Compound & Space group & System & Method & Remark & Magnetic moment per atom [μ_B/atom] \\
\hline
VEuO₄ & - & thin film exposing the (001) face, t ≈ 11 Å, outermost O atoms replaced with Se & PBEsol & doubtful: the k-mesh, or the interpolation on it, may be too coarse & 1.1 \\
Mn₇As₃P & #38 & - & r2SCAN & - & 1.9 \\